{"formula": "Rh_2 on clean InP(110)", "case": "lowest-energy configuration found, surface reaction allowed", "xc": "r2SCAN+rVV10", "remark": "an atom lies within the surface; it reacts with the surface, and a lower structure may well be missing", "r_min(Rh-Rh) within the cluster [angstrom]": 2.74, "d_min to surface P [angstrom]": 2.22, "net Bader charge of the cluster [e]": -0.61, "total Hirshfeld spin moment of the cluster [Bohr magnetons]": 0.0, "cluster adhesion energy referenced to the unrelaxed gas-phase cluster in its supported shape (positive means bound) [eV]": 9.08}
{"formula": "a 3-atom Rh cluster on W(110)", "case": "lowest flat-lying form", "xc": "r2SCAN+rVV10", "r_min(Rh-Rh) within the cluster [angstrom]": 2.80, "d_min to surface W [angstrom]": 2.43, "net Bader charge of the cluster [e]": -1.87, "total Hirshfeld spin moment of the cluster [Bohr magnetons]": 0.0, "cluster adhesion energy referenced to the unrelaxed gas-phase cluster in its supported shape (positive means bound) [eV]": 16.27}
{"formula": "a 2-atom Rh cluster on TiN(111), with a full layer of O in the places of the next N, and H on one O in three", "case": "lowest flat-lying form", "xc": "r2SCAN+rVV10", "remark": "an idealized termination", "r_min(Rh-Rh) within the cluster [angstrom]": 2.29, "d_min to surface O [angstrom]": 2.10, "net Bader charge of the cluster [e]": 0.22, "total Hirshfeld spin moment of the cluster [Bohr magnetons]": 3.6, "cluster adhesion energy referenced to the unrelaxed gas-phase cluster in its supported shape (positive means bound) [eV]": 1.94}
{"formula": "Rh_n cluster (n = 5) adsorbed on a 1T-phase PtSe₂ monolayer", "case": "most favorable stacked or standing-up configuration", "xc": "r2SCAN+rVV10", "r_min(Rh-Rh) within the cluster [angstrom]": 2.47, "d_min to surface Se [angstrom]": 2.30, "net Bader charge of the cluster [e]": 0.31, "total Hirshfeld spin moment of the cluster [Bohr magnetons]": 2.3, "cluster adhesion energy referenced to the unrelaxed gas-phase cluster in its supported shape (positive means bound) [eV]": 7.04}
{"formula": "Rh_5 on clean NiAl(110)", "case": "most favorable stacked or standing-up configuration", "xc": "r2SCAN+rVV10", "r_min(Rh-Rh) within the cluster [angstrom]": 2.47, "d_min to surface Al [angstrom]": 2.38, "net Bader charge of the cluster [e]": -2.71, "total Hirshfeld spin moment of the cluster [Bohr magnetons]": 4.9, "cluster adhesion energy referenced to the unrelaxed gas-phase cluster in its supported shape (positive means bound) [eV]": 11.82}
{"formula": "adsorbed Rh cluster of size n = 3 on Pt(111)", "case": "most favorable stacked or standing-up configuration", "xc": "r2SCAN+rVV10", "remark": "includes a change of the slab's own moment; the heaped form may be barely stable, or a saddle; its magnetic state differs between methods", "r_min(Rh-Rh) within the cluster [angstrom]": 2.41, "d_min to surface Pt [angstrom]": 2.49, "net Bader charge of the cluster [e]": 0.49, "total Hirshfeld spin moment of the cluster [Bohr magnetons]": 4.9, "cluster adhesion energy referenced to the unrelaxed gas-phase cluster in its supported shape (positive means bound) [eV]": 6.45}
{"formula": "Rh_3 on clean RuO₂(110)", "case": "most favorable stacked or standing-up configuration", "xc": "GGA-PBEsol", "remark": "the slab's magnetism may be an artefact", "r_min(Rh-Rh) within the cluster [angstrom]": 2.29, "d_min to surface O [angstrom]": 1.95, "net Bader charge of the cluster [e]": 0.92, "total Hirshfeld spin moment of the cluster [Bohr magnetons]": 1.3, "cluster adhesion energy referenced to the unrelaxed gas-phase cluster in its supported shape (positive means bound) [eV]": 6.13}
{"formula": "a 6-atom Rh cluster on graphene", "case": "lowest heaped or upright form", "xc": "r2SCAN+rVV10", "r_min(Rh-Rh) within the cluster [angstrom]": 2.45, "d_min to surface C [angstrom]": 2.25, "net Bader charge of the cluster [e]": 0.50, "total Hirshfeld spin moment of the cluster [Bohr magnetons]": 7.7, "cluster adhesion energy referenced to the unrelaxed gas-phase cluster in its supported shape (positive means bound) [eV]": 2.59}